Task: estimate the r2SCAN+rVV10 result for Ag4SbSe4 [No. 12].
Answer: formation energy -0.10 eV/atom

Q: What does r²SCAN give for Y3Ni [No. 62]?
A: The shear modulus is 19.8 GPa, the Young's modulus is 52.7 GPa, the Poisson ratio is 0.33, the density is 5.07 g/cm³, the hydrostatic bulk modulus is 51.6 GPa and the universal anisotropy index is 0.66.

Q: What does r²SCAN give for Ca4Al6CrO16 [I-4]?
A: The gap slope with pressure is 24.1 meV/GPa, the calculated gap slope with log volume is -1.88 eV, the calculated least direct gap slope with log volume is -1.88 eV and the hydrostatic bulk modulus is 78.0 GPa.

Q: What does r2SCAN with spin–orbit coupling give for antifluorite Rb2Se [Fm-3m]?
A: The valence spin splitting is 0.00 meV, the valence spin splitting coefficient α is 0.00 eV Å, the conduction spin splitting is 0.00 meV and the conduction spin splitting coefficient α is 0.00 eV Å.

Q: What does r²SCAN give for PuOsB4 [No. 65]?
A: The elastic constant (C44) is 226 GPa, the elastic constant (C55) is 193 GPa and the elastic constant (C66) is 209 GPa.

Q: What does r²SCAN give for Hg2ZnO3 [No. 36]?
A: The mean Bader charge (Hg) is 0.95 e, the mean Bader charge (Zn) is 1.31 e and the mean Bader charge (O) is -1.07 e.

Q: What does r2SCAN+rVV10 give for Mg2GeBr6 [No. 162]?
A: The bulk over shear modulus is 1.82, the longitudinal sound speed is 2.98 km/s, the transverse sound speed is 1.68 km/s, the mean sound speed is 1.87 km/s, the Debye temperature is 184 K and the minimum lattice thermal conductivity is 0.39 W/(m K).

Q: What does HSE give for RbKTeO4 [No. 40]?
A: The calculated least direct gap is 4.71 eV, the calculated band gap with spin-orbit coupling is 4.70 eV and the calculated least direct gap with spin-orbit coupling is 4.72 eV.